Computed values

At the GGA-PBEsol level, Al2 Ga1 N1 P2 [Imm2, orthorhombic] shows a lowest zone-center optical phonon frequency (negative if imaginary) of 131.6 cm^-1, a Tr(κL)/3 at 300 K of 23.93 W/m-K and an orientation-averaged phonon thermal conductivity at 300 K for isotopically pure material of 24.34 W/m-K. At the HSE level, As1 Ga4 In1 N3 Sb1 [Cm, monoclinic] shows a computed energy gap of 0.00 eV.